First-principles data

We ran SG4 on C10H10O4Te2 [P-1] (at 0.5 GPa) and found that its harmonic mean of the directional hole effective masses is 1.182 m₀.